Calculated properties

* Ga2Ru3W (space group No. 123), 99Ru nuclear gamma resonance (NGR) spectrum: r²SCAN mean isomer shift against Ru metal -0.39 mm/s
* Ru5V6Nb (space group No. 65), 99Ru nuclear gamma resonance (NGR) spectrum: r²SCAN mean isomer shift against Ru metal 0.09 mm/s